| compound | symmetry | case | functional | remark | result |
|---|---|---|---|---|---|
| elementary step SiH3Cl* → SiH2Cl* + H* on TaSi2(10-12) (Si termination) with N(CH3)2 pre-adsorbed at 3.9 per nm² | - | 1.53 nm² of surface per periodic cell | rev-vdW-DF2 | this method missed its lab check on clean surfaces' barriers; the saddle has no imaginary mode on a rigid slab; the layer rearranges into a higher form than its reference, and a lower one may exist; any barrier to entering the layer is left out | E_TS − E(gas-phase reactant) -0.18 eV |
| one Se atom on free-standing monolayer h-BN with a six-atom hole (one ring) | - | as landed | r²SCAN+rVV10 | - | separation from the middle plane of the host sheet 0.01 Å; net Bader charge of selenium -0.10 e; local magnetic moment of Se (PAW sphere) 0.00 μB; nearest-neighbor distance from guest Se to sheet B 1.99 Å; nearest-neighbor distance from guest Se to sheet N 1.99 Å; largest sheet-atom displacement 0.32 Å |
| Ge(111), with one H on each top Ge atom | - | etch step (*Ge)3GeH + MeOH(g) → (*Ge)3Ge(OCH3) + H2(g) (MeOH replacing H), 1.25 nm² cell | HSE06-D3(BJ)//r²SCAN+rVV10 with a ωB97M-V cluster correction | r2SCAN+rVV10 missed its lab check on barriers | energy barrier from the adsorbed reactants to the transition state 1.87 eV; transition-state energy relative to the separated reactants 1.67 eV; reverse activation energy relative to the adsorbed products 1.82 eV; overall reaction barrier, taken as the greatest climb from any state to a later one on the energy profile including desorption 1.87 eV |
| Ni atom dissolved interstitially in amorphous WO3 | - | q = +3, E_F = E_g/2 above the VBM, average of the lowest-energy sites of all cells | HSE06 on r²SCAN geometries | not checked against measurements; a learned potential made the glass; charge or spin leaves the guest in some cells; the glass settled further in some cells; this method may prefer other sites | solution energy (atomic Ni reference) -6.15 eV |
| amorphous Ga-Zn oxide (Ga:Zn = 1:2) | - | O atom (neighbours Ga at 1.81 Å (which has 4 O), Ga at 1.82 Å (4 O), Zn at 2.01 Å (4 O); 3.4 Å from the defect) at an O vacancy holding one H (charge +1; as H on metal; the missing O was bonded to 1 Ga and 3 Zn; nearest metals Zn at 1.8 Å, Zn at 1.9 Å, Zn at 2.8 Å, Ga at 3.0 Å and Zn at 3.2 Å) | r²SCAN ΔSCF | not checked against measurements; a learned potential made the glass; includes a lasting rearrangement of the glass; without the cell's charged background, about 0.2 eV higher per unit of positive charge | O 1s chemical shift in binding energy, referenced to the average of all O sites in the defect-free film 0.07 eV |
| gas-phase ligand exchange Pt(CH3)3Cp + Al(CH3)3 → Pt(CH3)4 + Al(CH3)2Cp | - | - | ωB97X-D3(BJ) | - | Pt–C interatomic distance for the bond that reacts in the first reactant 2.32 Å; Mayer bond order of the first reactant's reacting platinum–carbon bond 1.37; Hirshfeld partial charge on the Pt atom of the first reactant 0.49 e; Al–C bond length (reacting bond, second reactant) 1.96 Å; Mayer bond order in reactant 2 of the Al–C bond involved in the reaction 1.05; Hirshfeld charge on Al in the second reactant 0.59 e |
| parallel GaSe bilayer in AbbA AbbA stacking | - | 4 GPa out-of-plane compression, bottom-to-top site notation, anions capitalized | LDA | not checked against measurements | energy or enthalpy relative to AbbA BccB stacking 260.52 meV per unit cell; interlayer distance between facing atomic planes 3.349 Å |
| CH3O adsorbed on Mo(110) precovered with 2.3 (EtCp) per nm² | - | 1.75 nm² cell | RPBE//rev-vdW-DF2 | the same calculation in rev-vdW-DF2 missed its lab check on clean surfaces | reaction energy to form it from the gases CH4, H2O and H2 1.09 eV |
| non-crystalline In-Ga oxide of metal composition In:Ga = 3:1 | - | In atom (bonded to 6 O at 2.04 to 2.33 Å), non-defective cell, melt-quench realization 6 | r2SCAN | such values missed their lab check, which had only other elements; a learned potential made the glass; the sign means little, as η is near 1 | ¹¹⁵In quadrupole coupling C_Q (eQV_zz/h) 240 MHz; asymmetry parameter of the nuclear quadrupole interaction 0.96 |
| Ru occupying Ni sites at the coincidence-lattice interface of NiAl(110) against Ta-terminated TaN(0001) (WC structure) | - | solute coverage 1 atom per 1.51 nm², 13:20 coincidence cell, 16.1° rotation, TaN strained 1.5% and -0.6% | RPBE | not checked against measurements; an idealized interface, with no sites tried inside the TaN | segregation energy at the most stable site, relative to a substitutional site in bulk NiAl (negative = favorable segregation) -0.17 eV |
| RhAl | No. 221 | silicon substituting for aluminum, chemical-potential range limited by precipitation of the pure elements or by vacancies forming spontaneously, without other compounds as competing phases | r2SCAN | not checked against measurements | solution energy of Si under Rh-rich conditions, relative to bulk Si -1.00 eV; solution energy of Si under Al-rich conditions, relative to bulk Si 0.78 eV |
| amorphous InGaZnO4 with 6.9 OH per nm² | - | band of the rock of CH3 bonded to Si (the 3rd highest in wavenumber of 3 such; one mode per cell) at the reacting site after the step O-H* + SiMe3(NMe2) → O-SiMe3* + HNMe2, 1.2 nm² cell | rev-vdW-DF2 | not checked against measurements; one small patch, and a learned potential made the glass; the product may have lower forms | absolute IR intensity A per cell (E-field perpendicular to the surface) 0.0 km/mol |
| hydrolytic cleavage of the Ge–O bond in a Ge(OH)3-OSiH3 cluster representing the oxide of SiGe in water | - | associative pathway in pure water, 2 extra explicit H2O | LC-ωPBE-D3(BJ)/SMD//B3LYP-D4 | this method missed its lab check | Gibbs free energy barrier at 25 °C (largest rise from the reactants or any preceding minimum) 64.5 kJ mol⁻¹; log₁₀(k_TST/s⁻¹) per bond (pure H₂O, 25 °C) 1.5 |
| sinoite (Si2N2O) | - | fluorine–phosphorus defect pair (F(O)–P(Si)), charge +1, spin 1/2, about C1 symmetry, nucleus: O with 2 Si at 1.61 to 1.63 Å, 2.98 Å from the atom with the most spin | HSE06 | - | ¹⁷O principal hyperfine coupling constant (smallest in magnitude) -1.86 MHz; ¹⁷O A-tensor eigenvalue of intermediate magnitude -2.07 MHz; largest-magnitude principal value of the ¹⁷O hyperfine tensor -9.85 MHz; core-polarization contribution to the ¹⁷O isotropic hyperfine coupling constant 1.88 MHz |
| H2F3⁻-induced splitting of the Si–N bond of the water-solvated silicon nitride cluster Si(NHSiH3)(NH2)2-NHSiH3 | - | with 3 extra explicit water molecules and 1 M etchant, via an associative route | PBE0-D3(BJ)/SMD//B3LYP-D4 | this method missed its lab check; in ωB97M-V/SMD it lies below a neighboring minimum, so is no barrier from that side | Gibbs free energy of the fourth transition state (H transfer) relative to the separated reactants at 25 °C -33.2 kJ mol⁻¹ |
| tetragonal GeO2 | - | iron substituting for germanium, charge 0, spin 1, about D2h symmetry, nucleus: O with 3 Ge at 1.87 to 1.93 Å, 4.31 Å from the atom with the most spin, mean of 2 alike | r²SCAN on HSE06 geometries | in a test radical the isotropic part was over 25% off the all-electron value | isotropic hyperfine parameter a for ¹⁷O 0.33 MHz; A_dip(¹⁷O) (A∥ = A_iso + 2A_dip) 0.21 MHz |
| h-BN | No. 194 | oxygen–silicon defect pair (O(N)–Si(B)), at the measured lattice, charge 0, atom: Si with 2 N at 1.75 Å and 1 O at 1.91 Å, part of the defect | r²SCAN ΔSCF | such values missed their lab check; the frozen core may make Si's shifts 10 to 20% too large | Si 2p core-level binding energy shift relative to substitutional Si on the B site in charge state +1 -2.59 eV; initial-state contribution to the Si 2p core-level shift relative to substitutional Si on the B site in charge state +1 -2.51 eV; Si 2p XPS shift due to final-state effects (referenced to silicon substituting for boron in the +1 charge state) -0.08 eV |
| the reaction H2O2* → 2 OH* on Rh(111) precovered with 6.0 Cl per nm² | - | 1.01 nm² cell | harmonic transition-state theory on r²SCAN+rVV10//rev-vdW-DF2 | the same calculation in rev-vdW-DF2 missed its lab check on clean surfaces' barriers; the saddle has no imaginary mode on a rigid slab; any barrier to entering the layer is left out; the saddle is mainly another motion than the bond's breaking; the slab's lower magnetic state isn't used | log₁₀ of the reaction probability per gas-surface collision at 300 °C, without blocking by the layer 0.0 |
| wurtzite AlN | No. 186 | yttrium–zirconium defect pair (Y(Al)–Zr(Al)), charge-state-specific ground-state geometry | HSE06 | not checked against measurements | ΔE_f (q = +1, E_F = E_VBM) at a hydrostatic volume change ΔV/V_0 = -1.5% 415 meV; ΔE_f (q = +1, E_F = E_VBM) at a hydrostatic volume change ΔV/V_0 = +1.5% -403 meV; E_form(ε_biax = -2%) − E_form(ε_biax = 0), (001) plane, q = +1, E_F = E_V 850 meV; E_form(ε_biax = +2%) − E_form(ε_biax = 0), (001) plane, q = +1, E_F = E_V -863 meV; E_form(ε = -1%) − E_form(ε = 0), uniaxial σ ∥ [100], q = +1, E_F = E_V, lowest-energy orientation 143 meV; E_form(ε = +1%) − E_form(ε = 0), uniaxial σ ∥ [100], q = +1, E_F = E_V, lowest-energy orientation -158 meV |
| 4H-SiC | - | germanium–vacancy defect pair (Ge(Si)–V(Si)), both defects at cubic (k) sites of the Si sublattice, net magnetic moment 2 μB when the charge is -2 and 1 μB when it is -3 | HSE06 | the spin is unsure; the pair isn't bound at some charges; the carrier changes its orbital on the way; from an extrapolated curve; such barriers missed their lab check, and real ones can be far lower | classical electron-capture energy barrier from the crossing of the configuration-coordinate curves, initial charge -2 0.01 eV |
| MgZnO2 in space group Pmc2₁ with 3.12% Nb substitution on the Mg sublattice, 6.6×10²⁰ cm⁻³ | - | non-SOC calculation, ordered alloy host at its undoped r2SCAN lattice constants, periodic neutral impurity array | TASK on r²SCAN geometries | not checked against measurements | doping-induced valence band edge shift (aligned at the host cores) -0.014 eV; fraction of spectral weight preserved at the valence band edge 93 %; Nb contribution to the valence band maximum 0.0 %; valence-band-edge spin splitting ΔE_v (minority − majority) 0.001 eV; shift of the conduction band minimum on doping, referenced to the host atomic cores -0.090 eV; CBM spectral weight 97 % |
| Mg at the Σ5 (310)[001] symmetric tilt grain boundary in fcc Ir | - | 1.07 solute atoms per nm² | PBEsol | the same calculation in r2SCAN missed its lab check | min. E_seg, E(most stable segregation site) − E(most stable site in bulk Ir) -0.71 eV |
| Sb_2O≡Ga• centre near the interface of Al2O3 on Ga-terminated GaSb(001) | - | 0.2 Å into the GaSb from interface 1, the upper cation-terminated (001) face of GaSb against Al2O3, total charge 0, reaction: Ga• + HF → Ga-F + H | HISS | one path at one site in one model; the released atom ends up bonded, not free; an end point may not be fully relaxed; more than one step, with one saddle converged; not checked against measurements | E_TS − E(DB⁰) − E(HF, gas) 0.64 eV |
| an O vacancy with added N near the interface of monoclinic HfO2(001) on amorphous SiO2 | - | 5.9 Å into the monoclinic HfO2 from interface 1 | HSE06 | one site in one model; a metastable level; this method missed its lab check | E(+1/0) − E_v, m-HfO2 2.11 eV; E(0/-1) − E_v, m-HfO2 2.10 eV |
| clean anatase TiO2(101) surface | - | ordered monolayer of the phosphonic acid C7H9O3P (R-PO(OH)2 → RPO3H* + H*, R = benzyl, H* on a surface anion) | optB88-vdW on rev-vdW-DF2 geometries | this kind of calculation missed its lab check; at one density or more, protons moved, so the layer isn't quite the equation's product | most stable coverage by energy per molecule (among 2.58, 3.45 and 5.17) 2.58 molecules/nm² |
| RhH(CO)3 + Si2H6 → RhH(SiH3)2(CO)3 (gas phase, oxidative addition) | - | - | ωB97X-D3(BJ) | - | Hirshfeld charge of the rhodium atom in the product 0.15 e |
| amorphous 1:2:1 indium-gallium-zinc oxide | - | O atom (of a hydroxyl; neighbours Ga at 1.93 Å (which has 5 O), Ga at 1.94 Å (4 O); H at 0.970 Å; 0.97 Å from the defect) at interstitial H (charge +1; as a hydroxyl; nearest metals Ga at 2.5 Å, Ga at 2.5 Å, Zn at 2.9 Å, In at 3.0 Å and In at 3.9 Å), 1 eV broadening applied, energy calibrant: measured ZnO peak | LAK with a full core hole on r²SCAN geometries | not checked against measurements; a learned potential made the glass | O K-edge absorption cross section at the 1st of 2 peaks 1.29 Mb; O K-edge XANES peak height (absolute cross section, 2nd of 2 peaks) 1.38 Mb |
| Si(100)-(2×1):H (one H per dimer atom) | - | reaction Si-H* + GaMe3 → Si-Me* + GaHMe2 (ligand's swap with surface hydrogen), calculated in a cell of 1.18 square nanometers | r²SCAN+rVV10 | not checked against measurements | E_a (from the adsorbed state) 1.10 eV; transition-state energy relative to the separated reactants 0.64 eV; reverse activation energy relative to the adsorbed products 1.16 eV; overall barrier for reaction and desorption, taken as the largest uphill energy difference from any earlier to any later state 1.10 eV |
| heavily doped GaAs (F-43m) with 1.56% substitution of Ga by Hg ([Hg] = 3.4×10²⁰ cm⁻³) | - | neutral dopants on a regular lattice, r2SCAN cell of the dopant-free crystal, SOC off | LAK on r²SCAN geometries | not checked against measurements | doping-induced shift of the lowest sublevel of the split valence band edge -0.322 eV; spectral weight of the lowest VBM-derived level 17 %; shift of the second-lowest VBM sublevel (doped − undoped) 0.123 eV; spectral weight carried by the second-lowest component of the split valence band maximum 81 % |
| cubic ZnS | - | gold substituting for zinc, overall spin moment 1 μB when the defect charge is 0, 0 μB when it is -1 | HISS | such values missed their lab check | vertical luminescence energy for conduction-band electron capture, initial defect charge 0 2.37 eV; Franck-Condon photoionization energy for electron release from charge -1 3.05 eV; vertical emission energy for radiative hole capture at charge state -1 0.88 eV; vertical optical transition energy for hole ionization at q = 0 1.55 eV |
| SrF2 | No. 225 | fluorite structure, uniaxial tension along [100], all other stress components relaxed | PBEsol | the same calculation in r2SCAN missed its lab check; in r2SCAN an instability sets in before the peak | tensile σ_ideal (first true-stress peak) 34.1 GPa |
| Zr(OH)3-OSi(OH)3 + HF2⁻ reaction in water (Zr–O bond breaking, Zr silicate cluster model) | - | 3 extra explicit H2O, [etchant] = 1 M, incoming ligand coordinates to the metal first | LC-ωPBE-D3(BJ)/SMD//B3LYP-D4 | this method missed its lab check; includes the metal's uptake of water; the metal may hold too few waters; forms with a further bridge, which can be much lower, were left out | activation free energy from the separated reactants to the first transition state (Zr–F bond formation) at 25 °C -12.9 kJ mol⁻¹ |